Relaxed structures from a DFT study of an O vacancy near the interface of amorphous SiO2 on monolayer MoS2

They can include metastable forms and reference structures, such as a clean host or a free molecule. Learned potentials proposed many of the starting structures, and made any amorphous part.

A reaction's end (H8Mo16O85S32Si41), relaxed in r2SCAN+rVV10:
182
Lattice="12.6898 0 0 0 10.9897 0 0 0 22.2049" pbc="T T T"
S 2.494 2.747 1.586
S 5.664 2.742 1.587
S 8.837 2.735 1.574
S 12.014 2.739 1.571
S 0.914 5.495 1.583
S 4.078 5.489 1.596
S 7.244 5.482 1.588
S 10.425 5.489 1.572
S 2.508 8.237 1.625
S 5.663 8.237 1.593
S 8.838 8.244 1.583
S 12.007 8.232 1.589
S 0.91 10.98 1.587
S 4.077 10.985 1.593
S 7.245 10.982 1.584
S 10.425 10.974 1.574
Mo 0.908 1.826 3.137
Mo 4.08 1.829 3.143
Mo 7.253 1.825 3.139
Mo 10.424 1.821 3.129
Mo 2.493 4.574 3.15
Mo 5.663 4.569 3.148
Mo 8.842 4.566 3.131
Mo 12.011 4.575 3.126
Mo 0.903 7.318 3.15
Mo 7.258 7.319 3.137
Mo 10.419 7.318 3.135
Mo 5.664 10.072 3.15
Mo 8.834 10.064 3.136
Mo 12.01 10.065 3.139
Mo 4.088 7.313 3.159
Mo 2.494 10.077 3.157
S 0.898 0.001 4.705
S 4.08 0.008 4.706
S 2.49 2.739 4.702
S 5.669 2.737 4.703
S 8.845 2.737 4.691
S 12.008 2.75 4.671
S 0.896 5.484 4.703
S 4.081 5.48 4.712
S 7.261 5.484 4.694
S 10.422 5.483 4.681
S 2.491 8.237 4.71
S 5.681 8.232 4.7
S 8.836 8.232 4.693
S 12.001 8.233 4.702
S 7.255 10.987 4.7
S 10.416 10.974 4.676
H 4.674 8.567 7.075
O 10.879 1.473 7.171
H 11.648 6.786 7.199
H 10.657 0.613 7.54
O 4.419 9.381 7.518
O 10.828 4.058 7.694
H 10.054 8.286 7.74
O 10.889 6.726 7.789
O 9.513 9.096 7.777
O 0.467 2.778 7.884
O 7.021 9.822 7.999
Si 11.526 2.649 8.061
Si 5.5 10.088 8.49
O 5.085 0.657 8.575
Si 10.725 5.355 8.666
O 2.964 2.199 8.767
Si 8.244 9.076 8.771
Si 1.417 2.387 9.152
O 7.811 7.582 9.237
O 9.261 5.406 9.334
Si 4.399 1.823 9.442
O 5.422 3.062 9.483
O 6.571 5.318 9.62
O 0.785 0.982 9.742
O 11.269 2.349 9.653
O 11.937 5.245 9.726
Si 7.929 6.132 9.918
O 5.473 9.501 9.996
O 8.58 9.893 10.12
O 3.973 5.081 10.175
O 1.231 3.533 10.301
Si 5.436 4.425 10.346
O 1.614 6.133 10.359
O 11.035 10.843 10.403
Si 12.009 1.146 10.454
Si 0.536 4.956 10.646
O 3.777 7.618 10.595
Si 3.117 6.203 10.94
O 4.159 1.483 11.008
Si 9.538 10.762 11.047
Si 4.463 8.957 11.112
O 8.926 1.28 11.167
O 3.286 10.043 11.376
O 8.018 6.106 11.54
O 12.325 1.534 11.993
O 5.62 4.274 11.962
O 10.492 5.92 12.019
Si 3.575 0.466 12.107
O 0.169 5.05 12.237
O 8.994 3.675 12.251
Si 8.444 2.163 12.441
O 6.821 2.131 12.543
Si 9.067 5.289 12.457
O 3.117 5.971 12.546
O 5.339 8.766 12.468
O 0.604 10.107 12.473
O 9.589 10.118 12.541
O 2.237 1.133 12.721
O 12.423 7.643 12.67
Si 0.684 0.692 12.887
Si 11.84 6.148 12.875
O 4.703 0.185 13.245
Si 5.904 3.293 13.235
Si 0.622 8.774 13.389
O 2.146 8.217 13.557
Si 5.655 9.897 13.599
O 7.201 10.334 13.64
O 8.967 1.348 13.76
Si 8.767 10.717 13.817
Si 2.761 6.756 13.91
O 8.895 5.618 14.018
O 6.904 4.012 14.337
O 0.212 0.867 14.414
O 11.445 6.034 14.445
O 1.629 5.966 14.776
O 4.127 6.883 14.784
O 2.965 3.809 14.922
O 0.064 9.236 14.855
Si 4.31 2.922 15.04
O 5.282 9.268 15.034
Si 9.97 6.078 15.127
O 9.357 10.107 15.176
Si 0.383 10.685 15.524
O 3.863 1.46 15.588
O 9.394 7.507 15.61
Si 1.957 4.737 15.784
Si 4.73 7.962 15.819
Si 6.849 3.788 15.952
O 1.929 10.698 15.984
O 5.264 3.563 16.23
O 0.68 3.872 16.317
Si 9.237 8.954 16.299
O 7.675 2.438 16.36
O 10.047 5.042 16.363
O 12.126 0.059 16.738
Si 2.883 0.806 16.692
O 7.492 4.985 16.848
O 5.936 7.392 16.762
O 3.561 8.469 16.818
O 2.697 5.321 17.108
O 7.809 9.172 17.07
O 9.848 1.245 17.292
O 10.465 9.047 17.319
O 2 1.923 17.451
Si 8.971 4.926 17.568
Si 8.54 2.096 17.699
Si 0.811 2.997 17.706
O 3.748 0.004 17.79
Si 11.312 0.877 17.856
Si 6.646 8.355 17.883
Si 3.824 9.411 18.116
O 12.151 2.234 18.166
O 9.057 3.506 18.334
O 5.405 9.211 18.528
H 7.053 0.643 18.562
O 9.305 6.119 18.581
Si 2.278 5.303 18.686
O 7.64 1.358 18.819
O 12.603 8.673 18.824
Si 11.079 9.216 18.803
O 1.278 4.022 18.871
O 1.511 6.649 19.085
O 11.14 10.828 19.106
O 7.404 7.711 19.155
O 2.651 9.031 19.164
H 4.221 4.506 19.449
Si 1.294 8.183 19.53
O 3.594 5.212 19.623
Si 8.884 7.244 19.667
O 10.035 8.397 19.753
O 1.011 8.344 21.107
O 8.776 6.647 21.157
H 8.014 6.115 21.404
H 1.749 8.278 21.726

A reaction's end (H9Mo16O85S32Si41, net moment 1 μB), relaxed in HSE06+D3(BJ):
183
Lattice="12.6898 0 0 0 10.9897 0 0 0 22.2049" pbc="T T T"
S 4.031 0.002 1.619
S 5.619 2.748 1.615
S 8.791 2.741 1.603
S 11.967 2.745 1.6
S 2.449 2.752 1.614
S 0.868 5.499 1.61
S 4.032 5.494 1.621
S 7.2 5.489 1.614
S 10.38 5.495 1.6
S 2.461 8.242 1.649
S 5.618 8.243 1.62
S 11.96 8.238 1.614
S 8.792 8.252 1.611
S 0.864 10.987 1.614
S 7.2 10.988 1.612
S 10.378 10.981 1.603
Mo 0.863 1.832 3.145
Mo 7.208 1.831 3.147
Mo 10.379 1.827 3.138
Mo 8.796 4.572 3.139
Mo 11.965 4.582 3.134
Mo 7.214 7.325 3.144
Mo 10.374 7.325 3.142
Mo 8.789 10.07 3.146
Mo 11.965 10.071 3.146
Mo 4.034 1.835 3.151
Mo 2.447 4.579 3.157
Mo 5.618 4.575 3.155
Mo 0.857 7.323 3.154
Mo 4.04 7.318 3.164
Mo 2.448 10.083 3.163
Mo 5.618 10.078 3.156
S 0.853 0.007 4.691
S 4.033 0.014 4.691
S 7.209 0.004 4.688
S 2.444 2.745 4.689
S 5.623 2.744 4.691
S 8.799 2.744 4.68
S 11.963 2.756 4.658
S 0.85 5.491 4.689
S 4.035 5.486 4.698
S 7.216 5.49 4.682
S 10.376 5.49 4.668
S 2.444 8.242 4.694
S 5.634 8.237 4.683
S 8.791 8.238 4.68
S 11.957 8.238 4.686
S 10.372 10.981 4.666
H 4.753 8.649 6.941
O 10.836 1.508 7.163
H 11.685 6.8 7.199
H 10.668 0.629 7.506
O 4.438 9.371 7.487
O 10.849 4.074 7.704
H 10.039 8.234 7.741
O 10.921 6.735 7.776
O 9.489 9.035 7.764
O 0.467 2.755 7.851
O 7.023 9.807 7.989
Si 11.528 2.655 8.05
O 5.094 0.666 8.531
Si 5.502 10.095 8.458
Si 10.749 5.376 8.663
O 2.969 2.199 8.754
Si 8.235 9.056 8.769
Si 1.419 2.382 9.12
O 9.285 5.44 9.324
O 7.788 7.58 9.277
Si 4.4 1.805 9.426
O 5.424 3.038 9.518
O 11.291 2.35 9.642
O 0.793 0.98 9.715
O 6.609 5.273 9.651
O 11.96 5.281 9.722
Si 7.946 6.125 9.934
O 5.455 9.531 9.968
O 8.595 9.902 10.092
O 4.01 5.068 10.207
O 1.221 3.538 10.252
Si 12.026 1.145 10.438
Si 5.462 4.399 10.378
O 1.654 6.124 10.355
O 11.037 10.858 10.391
Si 0.558 4.963 10.628
O 3.832 7.596 10.575
Si 3.151 6.2 10.944
O 4.148 1.407 10.97
Si 9.542 10.764 11.03
Si 4.495 8.941 11.095
O 8.918 1.274 11.171
O 3.293 9.981 11.404
O 8.053 6.09 11.553
O 12.36 1.514 11.976
O 5.644 4.25 11.993
O 10.517 5.889 12.034
Si 3.589 0.416 12.098
O 0.197 5.045 12.218
O 9.014 3.659 12.271
H 2.89 3.473 12.391
O 5.404 8.763 12.428
Si 8.464 2.151 12.457
Si 9.092 5.27 12.472
O 0.594 10.074 12.481
O 9.6 10.105 12.514
O 6.848 2.13 12.599
O 3.138 6.01 12.552
O 2.254 1.069 12.719
O 12.426 7.622 12.71
Si 0.696 0.658 12.878
Si 11.863 6.119 12.884
O 4.731 0.163 13.225
Si 5.928 3.29 13.278
Si 0.623 8.758 13.415
O 2.141 8.207 13.597
Si 5.695 9.885 13.57
O 7.232 10.332 13.629
O 9.01 1.325 13.756
Si 8.798 10.698 13.802
Si 2.777 6.756 13.929
O 8.923 5.603 14.03
O 0.23 0.856 14.4
O 6.914 4.022 14.378
O 11.473 5.977 14.451
O 1.662 5.943 14.793
O 4.145 6.882 14.791
O 0.08 9.241 14.875
O 3.018 3.818 15.003
O 5.325 9.246 14.997
Si 4.347 2.912 15.086
Si 10.003 6.055 15.135
O 9.389 10.079 15.153
Si 0.396 10.693 15.527
O 3.881 1.451 15.61
O 9.455 7.495 15.603
Si 1.985 4.742 15.83
Si 4.766 7.965 15.806
Si 6.881 3.777 15.986
O 1.931 10.72 16.01
O 5.307 3.525 16.281
Si 9.277 8.939 16.285
O 7.723 2.437 16.381
O 0.715 3.863 16.351
O 10.064 5.039 16.385
O 12.126 0.078 16.722
Si 2.9 0.809 16.717
O 5.963 7.395 16.755
O 3.604 8.494 16.795
O 7.516 4.974 16.883
O 7.848 9.151 17.045
O 2.684 5.357 17.158
O 9.869 1.234 17.348
O 10.493 9.045 17.316
O 2.039 1.929 17.489
Si 8.997 4.919 17.593
Si 8.567 2.097 17.731
Si 0.84 2.99 17.738
O 3.763 0.001 17.809
Si 11.342 0.868 17.874
Si 6.681 8.357 17.868
Si 3.858 9.407 18.109
O 12.187 2.217 18.189
O 9.091 3.503 18.358
O 5.441 9.214 18.511
H 7.03 0.69 18.58
O 9.327 6.102 18.613
Si 2.293 5.294 18.739
O 7.646 1.375 18.841
O 12.639 8.636 18.809
Si 11.12 9.195 18.795
O 1.29 4.016 18.906
O 7.44 7.722 19.141
O 2.689 8.999 19.147
O 11.2 10.801 19.109
O 1.545 6.629 19.198
H 4.251 4.47 19.413
Si 1.324 8.185 19.549
O 3.627 5.158 19.642
Si 8.908 7.248 19.673
O 10.073 8.385 19.744
O 1.03 8.437 21.109
O 8.779 6.68 21.17
H 8.011 6.164 21.42
H 1.746 8.352 21.746

A reaction's end (H9Mo16O85S32Si41, net moment 1 μB), relaxed in HSE06+D3(BJ):
183
Lattice="12.6898 0 0 0 10.9897 0 0 0 22.2049" pbc="T T T"
S 0.702 0.069 1.48
S 3.875 0.066 1.467
S 7.052 0.064 1.47
S 10.227 0.059 1.471
S 2.289 2.818 1.473
S 5.47 2.812 1.472
S 8.644 2.807 1.474
S 11.813 2.812 1.474
S 7.055 5.549 1.479
S 0.708 5.559 1.48
S 3.879 5.553 1.477
S 10.237 5.553 1.483
S 2.301 8.299 1.501
S 5.468 8.303 1.474
S 8.647 8.308 1.474
S 11.807 8.3 1.48
Mo 0.71 1.897 3.013
Mo 3.88 1.899 3.002
Mo 7.055 1.894 3.01
Mo 10.228 1.891 3.012
Mo 2.295 4.643 3.018
Mo 5.466 4.639 3.013
Mo 8.647 4.635 3.013
Mo 11.814 4.643 3.016
Mo 0.704 7.388 3.019
Mo 3.886 7.381 3.016
Mo 7.064 7.387 3.005
Mo 10.224 7.386 3.016
Mo 2.293 10.145 3.014
Mo 5.464 10.143 3.005
Mo 8.636 10.134 3.008
Mo 11.81 10.135 3.014
S 3.876 0.079 4.536
S 7.05 0.063 4.545
S 10.214 0.055 4.538
S 5.466 2.806 4.547
S 11.815 2.815 4.537
S 7.059 5.555 4.545
S 5.477 8.3 4.529
S 8.637 8.304 4.548
S 0.707 0.067 4.553
S 2.298 2.808 4.55
S 8.643 2.804 4.551
S 0.706 5.558 4.559
S 3.884 5.552 4.555
S 10.223 5.552 4.551
S 2.297 8.309 4.551
S 11.808 8.305 4.554
H 5.009 9.102 6.614
O 11.25 1.285 7.111
H 11.956 6.574 7.145
O 4.783 9.829 7.2
H 10.898 0.459 7.448
O 11.093 3.857 7.705
O 11.185 6.546 7.715
H 10.326 8.36 7.655
O 9.791 9.162 7.732
O 0.741 2.63 7.941
Si 11.804 2.453 8.066
O 7.296 9.869 8.098
Si 5.737 10.12 8.459
Si 10.969 5.197 8.607
Si 8.542 9.076 8.757
O 5.443 0.65 8.92
O 3.193 2.081 8.891
O 8.169 7.549 9.104
Si 1.644 2.269 9.245
O 9.473 5.283 9.192
O 5.514 3.208 9.39
O 6.769 5.4 9.389
Si 4.649 1.874 9.575
O 11.525 2.1 9.64
O 12.11 5.095 9.745
Si 8.181 6.086 9.748
O 5.404 9.12 9.683
O 1.068 0.847 9.83
Si 5.662 4.578 10.224
O 8.893 9.783 10.16
O 4.247 5.337 10.274
O 1.398 3.421 10.381
Si 12.284 0.96 10.514
O 1.768 6.005 10.454
O 11.381 10.606 10.504
Si 0.681 4.84 10.709
O 3.596 7.758 10.983
Si 4.568 9.011 11.039
O 9.399 1.188 11.13
Si 3.214 6.22 11.127
Si 9.866 10.621 11.097
O 4.471 1.717 11.188
O 3.613 10.294 11.258
O 8.23 6.012 11.364
O 6.049 4.361 11.783
O 10.645 6.014 11.979
O 12.556 1.367 12.06
Si 3.846 0.605 12.181
O 7.215 2.111 12.182
O 9.364 3.641 12.163
Si 8.824 2.123 12.315
O 0.255 5.002 12.281
Si 9.263 5.259 12.339
O 5.615 8.923 12.273
O 9.786 10.04 12.61
O 3.17 5.852 12.716
O 0.981 10.023 12.664
O 2.462 1.184 12.758
O 12.581 7.634 12.783
Si 6.167 3.153 12.865
Si 11.96 6.147 12.893
Si 0.964 0.627 12.991
O 4.864 0.187 13.378
Si 5.858 9.889 13.549
Si 0.758 8.722 13.592
O 7.37 10.399 13.621
O 9.193 1.336 13.703
Si 8.938 10.716 13.829
O 8.953 5.543 13.891
O 2.182 8.02 13.924
Si 2.825 6.548 14.136
O 6.88 3.71 14.236
H 3.859 3.172 14.306
O 11.482 5.994 14.436
O 0.534 0.848 14.52
O 5.528 9.052 14.876
O 1.759 5.633 14.968
Si 9.973 6.037 15.044
O 4.197 6.735 14.979
O 0.065 9.281 14.962
O 9.419 10.095 15.222
O 9.381 7.475 15.48
Si 0.262 10.733 15.672
Si 3.947 2.953 15.754
Si 6.918 3.483 15.832
Si 4.858 7.939 15.829
O 3.376 1.487 16.106
O 7.866 2.24 16.28
O 5.441 3.096 16.32
O 10.021 5.016 16.289
Si 9.295 8.878 16.272
Si 1.738 4.885 16.402
O 11.719 0.279 16.53
O 3.134 4.089 16.555
O 7.466 4.784 16.645
O 1.541 10.674 16.647
O 0.569 3.774 16.679
O 3.716 8.683 16.701
O 5.983 7.381 16.867
O 7.904 9.092 17.102
O 10.568 8.864 17.249
Si 2.546 0.771 17.286
Si 8.897 4.85 17.438
O 1.72 5.922 17.641
O 9.571 0.956 17.799
Si 8.409 2.051 17.806
Si 6.707 8.37 17.95
Si 11.152 0.759 17.962
O 1.755 1.88 18.146
Si 0.549 2.969 18.116
Si 3.854 9.33 18.181
O 3.548 10.919 18.223
O 9.036 3.478 18.273
O 11.872 2.153 18.372
O 9.108 6.09 18.42
O 5.458 9.25 18.546
H 6.66 0.926 18.684
Si 11.186 8.981 18.736
O 7.231 1.678 18.844
O 12.687 8.377 18.755
H 3.791 4.371 19.114
O 2.764 8.579 19.108
O 11.335 10.57 19.064
Si 1.809 5.39 19.193
O 0.827 4.08 19.268
O 7.424 7.777 19.266
O 3.316 5.014 19.64
Si 8.883 7.143 19.622
Si 1.295 8.195 19.72
O 10.122 8.196 19.686
O 1.347 6.618 20.123
O 0.985 9.142 20.985
O 8.83 6.448 21.069
H 8.032 5.993 21.342
H 1.619 9.134 21.706
